Simulation summary

According to r²SCAN, FePd4Cu3 (space group P4/mmm) has an electrons per atom (filled shells, Fe 3d) of 6.3, a band centre from the Fermi level (filled shells, Fe 3d) of -3.97 eV, an electrons per atom (filled shells, Pd 4d) of 9.4, a band centre from the Fermi level (filled shells, Pd 4d) of -3.01 eV, an electrons per atom (filled shells, Cu 3d) of 9.8 and a band centre from the Fermi level (filled shells, Cu 3d) of -2.19 eV. According to r²SCAN, Ba2Lu2O5 (space group P4/mmm) has an electron mass (in the ab plane) of 0.76 m_e and an electron mass (along c) of 0.64 m_e.